Computed values

1. NdP₃O₉·3H₂O (P6̄): r²SCAN+rVV10 density 3.17 g/cm³, energy above competing phases 36 meV/atom
2. ZrTaSi (Pnma): DFT (PBE) net magnetic moment 0.00 μB per atom